HSE06 on r2SCAN geometries run on amorphous InGaZnO4, O atom (neighbours Zn at 1.90 Å (which has 3 O), In at 2.05 Å (5 O), In at 2.23 Å (6 O); 2.97 Å from the defect) at an O vacancy (charge +1; the missing O was bonded to 1 Ga and 3 Zn; nearest metals Zn at 1.8 Å, Zn at 1.9 Å, Zn at 2.6 Å, Ga at 3.0 Å and In at 3.4 Å) (remark: not checked against measurements; a learned potential made the glass; this form is never the stable one in HSE06) finished: ¹⁷O a_iso = -47.3 MHz, principal value of A(¹⁷O) with the smallest magnitude = -31.7 MHz, ¹⁷O hyperfine coupling Ayy (intermediate-magnitude principal value) = -32.2 MHz, largest-magnitude ¹⁷O A-tensor principal component = -78.1 MHz